Computed values

The (112̄0) surface plane of GaInPSb (R3m) (d_slab = 8.5 Å) was studied in GGA-PBEsol, where its average nearest-neighbour interatomic distance equals 2.461 angstrom, its distance between the top and bottom atomic planes of the slab equals 7.163 angstrom and its closest atom–atom distance equals 2.314 angstrom.
Within GGA-PBE, the (100) surface plane of GaAl₂N₂As (P2₁) (d_slab = 5.2 Å) is found to have an average nearest-neighbour interatomic distance of 1.968 angstrom, a distance between the top and bottom atomic planes of the slab of 4.937 angstrom and a closest atom–atom distance of 1.838 angstrom.
The (100) surface plane of ThSbTe (P4/nmm) (d_slab = 6.6 Å) was studied in r²SCAN, where its average nearest-neighbour interatomic distance equals 3.143 angstrom, its distance between the top and bottom atomic planes of the slab equals 4.509 angstrom and its closest atom–atom distance equals 3.075 angstrom.
The (112̄0) surface plane of InGa₄Sb₅ (R3m) (d_slab = 8.9 Å) was studied in GGA-PBE, where its average nearest-neighbour interatomic distance equals 2.700 angstrom, its distance between the top and bottom atomic planes of the slab equals 7.827 angstrom and its closest atom–atom distance equals 2.668 angstrom.
A (001) film of ZrGeO4 (about 11 Å thick, with S for the outermost O) was studied in GGA-PBE, where its average nearest-neighbour interatomic distance equals 1.935 angstrom, its out-of-plane distance between the outermost atoms equals 11.22 angstrom and its nearest-neighbour distance from a substitution site to the rest of the slab equals 2.199 angstrom.
Within GGA-PBEsol, the (112̄0) surface plane of distrontium nitride (Sr₂N) (R3̄m) (d_slab = 9.5 Å) is found to have an average nearest-neighbour interatomic distance of 2.406 angstrom, a distance between the top and bottom atomic planes of the slab of 7.639 angstrom and a closest atom–atom distance of 2.326 angstrom.
The (111) surface plane of Mg₃Lu (Pm3̄m) (d_slab = 5.2 Å) was studied in LDA, where its average nearest-neighbour interatomic distance equals 3.038 angstrom, its distance between the top and bottom atomic planes of the slab equals 2.967 angstrom and its closest atom–atom distance equals 3.038 angstrom.
Within GGA-PBE, the (101̄0) surface plane of Hf₂TiN₃ (P3̄m1) (d_slab = 5.5 Å) is found to have an average nearest-neighbour interatomic distance of 2.026 angstrom, a distance between the top and bottom atomic planes of the slab of 4.205 angstrom and a closest atom–atom distance of 1.926 angstrom.
Within GGA-PBE, a (001)-cut slab of Na₂CuInP₂ (thickness ≈ 7 Å, Hg substituted for the outermost Na) is found to have an average nearest-neighbour interatomic distance of 2.827 angstrom, an out-of-plane distance between the outermost atoms of 6.224 angstrom and a nearest-neighbour distance from a substitution site to the rest of the slab of 3.314 angstrom.
The (11-20) surface of InGa2PAs2 (P3m1) (4.0 Å film) was studied in GGA-PBEsol, where its average nearest-neighbour interatomic distance equals 2.386 angstrom, its distance between the top and bottom atomic planes of the slab equals 2.895 angstrom and its closest atom–atom distance equals 2.290 angstrom.
The (010) surface plane of orthorhombic dicalcium germanide (d_slab = 9.6 Å) was studied in r²SCAN, where its average nearest-neighbour interatomic distance equals 2.946 angstrom, its distance between the top and bottom atomic planes of the slab equals 7.953 angstrom and its closest atom–atom distance equals 2.888 angstrom.
Y₃Fe₂ (P6₃/m) was studied in GGA-PBEsol, where its average nearest-neighbour interatomic distance equals 2.705 angstrom, its cell parameter along the c axis equals 4.140 angstrom and its average distance from Fe to its 2 nearest neighbors equals 2.491 angstrom.